DFT results

Compound  Symmetry  Method  Compression modulus [GPa]
Ti4C3Te  No. 194  DFT (r2SCAN)  189